| Compound | Symmetry | Theory | Direction-averaged hole mass mh (harmonic mean) [m_e] |
|---|---|---|---|
| Ge2CdO2I2 | C2/m, #12 | r²SCAN+rVV10 | 0.613 |